Computed values

harmonic transition-state theory on optB88-vdW//rev-vdW-DF2 gives the reaction Mo(CH2CHCH2)Cp(CO)2* → Mo(CH2CHCH2)(CO)2* + (Cp)* on Mo(110) precovered with 9.1 NH per nm² (1.75 nm² cell) (remark: the same calculation in rev-vdW-DF2 missed its lab check on clean surfaces' barriers; the layer has a lower arrangement that the search missed; the layer rearranges into a higher form than its reference, and a lower one may exist; a lower path may have been missed; may be too fast, as any rise to the separated fragments isn't counted; DFT didn't follow the whole path) a log10 of the forward rate constant in s⁻¹ (200 °C) of -14.7, a log10 of the forward rate constant in s⁻¹ (300 °C) of -9.7, a log10 of the forward rate constant in s⁻¹ (400 °C) of -6.1 and a log10 of the reaction probability per collision from the gas (300 °C, if the layer doesn't block it) of -6.8. r2SCAN+rVV10 predicts that a Ru atom (bonded to 4 O) of intact adsorbed RuO4 on clean (110) surface of InP (coverage 0.68 per nm²) (remark: partly dissociated, with a bond stretched by over 18%; at best metastable, as a reacted form is lower) has a shortest bond length Ru-O of 1.74 Å, a longest bond length Ru-O of 2.10 Å and a height above the adsorbate-free surface's top heavy atom of 1.4 Å. DD-r2SCAN + one-dimensional multiphonon theory with HSE06 coupling gives an Au substitutional on Al (AuAl) in AlN (aluminium nitride) (net spin 3 μB at charge +1 and 2 μB at charge 0) (remark: other routes probably dominate; depends on where the coupling is taken; such values missed their lab check badly, and real capture can be far faster) a direct multiphonon capture cross-section at 300 K (hole capture at charge 0) of 7.4e-21 cm². r2SCAN meta-GGA gives P at an interstitial site (P_i) in orthorhombic NiSi (nickel monosilicide) in Pnma, no. 62 (another low site, P takes a site of Si and pushes that atom out, P next to 5 Ni and 2 Si, one Si atom moved from its own site to a site of Ni, host Ni displaced off the lattice sites, 0.29 Å from the nearest ideal Si site) a vibrational energy ħω of P in the fixed host (lowest of three modes) of 35 meV, a vibrational energy ħω of P in the fixed host (middle of three modes) of 40 meV and a vibrational energy ħω of P in the fixed host (highest of three modes) of 42 meV. PBE0-D3(BJ)/SMD//B3LYP-D4 predicts that Zr-O bond cleavage in Zr(OH)3-OZr(OH)3 by (COOH)2(aq), with Zr(OH)3-OZr(OH)3 as a model cluster for ZrO2 (3 further explicit waters, etchant at 1 mol/L, a path on which the metal first binds the new group) (remark: this method missed its lab check; the change with temperature is unreliable; the metal has fewer neighbors than in many solids, so may react far more easily than its film; the metal may hold too few waters; ωB97M-V's barriers on metals are below measured ones; forms with a further bridge, which can be much lower, were left out) has a log10 of the Eyring rate per bond in s⁻¹ (80 °C, 1 mol/L of etchant) of 5.4. r2SCAN on r2SCAN+rVV10 geometries predicts that reacted Cr(CO)6 (split into C4CrO4 (on Ir), CO2 (with O from the slab, with no bond to the surface) and CO (on Ir)) on (2×2)-O_fcc/Ir(111) at θ_O = 0.25 (coverage 0.98 per nm²) (remark: other products may be lower) has a work function with the adsorbate of 5.79 eV. r2SCAN+rVV10 gives the etch step HCl(g) → Cl (on 2 Zr) + H (on 1 O), with the surface's O-Zr formed (HCl splitting its H-Cl bond, starting over Zr and O) on ZrO2(001) (monoclinic, clean surface) (1.07 nm² cell) (remark: not checked against measurements; no saddle was found; the surface is metastable, as it has a lower form) an activation barrier (from the start of the path) of 0.00 eV. r2SCAN+rVV10 predicts that the removal of one surface atom as GaCl3(g) on initially bare amorphous InGaZnO4, after adsorbing 3.4 HCl per nm² (1.16 nm² cell) (remark: not checked against measurements; a rebuilt layer, which a real surface needn't reach; an upper bound; one patch of a glass that a learned potential made) has a removal energy (at the easiest site found, with any ligands taken from the surface) of 5.47 eV. r2SCAN+rVV10 predicts that trigonal SnS2 (stannic sulfide) in P-3m1, no. 164 (1T polytype, in tension along [10-10], other stresses relaxed) (remark: past the first instability in r2SCAN+rVV10) has a lowest phonon frequency (over a small supercell's wavevectors without the translations, negative if imaginary, at 15% tensile strain) of -1.94 THz. TASK on r2SCAN+rVV10 geometries gives Te-doped 2H-WSe2 (P63/mmc) with 1% of Se sites substituted (3.2×10²⁰ cm⁻³) (bulk layered crystal, periodic array of neutral dopants, at the undoped r2SCAN+rVV10 lattice, no spin-orbit coupling) (remark: not checked against measurements) a shift of the valence band edge on doping (aligned at the host's cores) of 0.001 eV, a spectral weight kept by the valence band edge of 100 %, a share of the valence band edge on Te of 0.3 %, a shift of the conduction band edge on doping (aligned at the host's cores) of -0.009 eV, a spectral weight kept by the conduction band edge of 99 % and a share of the conduction band edge on Te of 0.5 %. r2SCAN meta-GGA gives the recoil ejection of Hf from the surface of monoclinic HfO2(-111) with oxygen replaced by sulfur at 6.9 per nm², starting from the clean surface (kick along the outward normal to the Hf atom, which has 5 Hf-S bonds to the surface and lies 1.21 Å below the highest atom, 1.31 nm² cell at 0 K) a mean length of its Hf-S bonds to the surface (before the kick) of 2.47 Å, a Bader charge of the kicked Hf (before the kick) of 2.11 e and a mean Bader charge of the S bonded to it (before the kick) of -1.13 e. HSE06 hybrid DFT predicts that Li at an interstitial site (Li_i) in rhombohedral barium metatitanate (with the pure elements as reservoirs) (remark: a lower state may be missing; not converged with the cell's size; not checked against measurements) has a formation energy with Fermi level at valence band top (charge 0) of 1.07 eV. optB88-vdW//rev-vdW-DF2 gives the reaction TiCpCl3* → TiCpCl2* + Cl* on Si-terminated C54-TiSi2(111) precovered with 8.8 Cl per nm² (1.36 nm² cell) (remark: the same calculation in rev-vdW-DF2 missed its lab check on clean surfaces' barriers; the layer has a lower arrangement that the search missed; the surface itself rearranges; counts from the reactant's rearranged layer; the top may be too high, as its layer is in a higher form than the reactant's; the search may have missed a lower arrangement of the layer; may include a further rebuilding of the surface; no saddle, and the path may rise further) an energy of the proposed path's top relative to the gas-phase reactant of 1.28 eV. LAK on r2SCAN geometries predicts that an O atom (bonded to 1 In, 2 Ga and 1 Zn; to 2 Ga and 1 Zn without the defect; 3.82 Å from the defect) at an O vacancy (charge +2; the missing O was bonded to 1 In, 2 Ga and 1 Zn; nearest metals Zn at 2.4 Å, Ga at 2.5 Å, In at 2.8 Å, Ga at 2.9 Å and Ga at 3.5 Å) in a-InGaZnO (In:Ga:Zn = 3:2:1) (remark: such values missed their lab check; a learned potential made the glass) has a quadrupole coupling C_Q of ¹⁷O of 2.83 MHz. r2SCAN meta-GGA predicts that an O atom (bonded to 2 In and 2 Zn; 3.10 Å from the defect) at interstitial H (charge +1; as a hydroxyl; nearest metals Zn at 2.3 Å, Zn at 2.5 Å, In at 2.8 Å, In at 2.8 Å and In at 3.0 Å) in a-In-Zn-O (cation ratio In:Zn = 1:3) (remark: not checked against measurements; a learned potential made the glass; includes a lasting rearrangement of the glass; without the cell's charged background, about 0.2 eV higher per unit of positive charge; with the core hole its sign may differ) has an initial-state O 1s binding-energy shift (relative to its element's mean in the defect-free film) of 0.28 eV and an initial-state O 1s binding-energy shift (relative to the same atom without the defect) of 0.15 eV. rev-vdW-DF2 predicts that In in place of one Zr atom 1.1 Å below the Si-terminated ZrSi2(021) surface (axes c < a < b, In relaxes off the site) has a height of In above the clean surface's top atoms of 0.29 Å, a displacement of In from the lattice site of 1.40 Å, a distance from In to the nearest Si of 2.63 Å, a Bader charge of In of 0.43 e and a largest displacement of a host atom of 0.25 Å.